crystal  space group  system  functional  remark  result
wurtzite AlN  P6_3mc, #186  substitutional vanadium on the Al site, charge -1, spin 3/2, about C1 symmetry, nucleus: Al with 4 N at 1.84 to 1.90 Å, 3.13 Å from the atom with the most spin  DD-PBE0 on HSE06 geometries  -  quadrupole coupling eQVzz/h of ²⁷Al -3.98 MHz; net spin on the atom (in its Voronoi cell) 0.008 electrons
corundum (Al2O3)  -  Cl_O–Mg_Al center, charge +1, spin 1/2, about C1 symmetry, nucleus: Al with 6 O at 1.86 to 1.96 Å, 1.96 Å from the atom with the most spin  HSE06 hybrid DFT  this charge is never the stable one  quadrupole coupling eQVzz/h of ²⁷Al 3.96 MHz; field-gradient asymmetry η 0.84; net spin on the atom (in its Voronoi cell) -0.005 electrons; net s spin on the atom (in its PAW sphere) -0.002 electrons; net p spin on the atom (in its PAW sphere) -0.003 electrons; net d spin on the atom (in its PAW sphere) -0.001 electrons